Q: What does HSE give for W on Zr's site in amorphous ZrSiO4 (remark: this method missed its lab check; a learned potential made the glass; only 3 of 6 sites gave a value)?
A: The trap level σ over sites (vertical transition 0 → -1, energies from E$_{v}$) is 0.37 eV.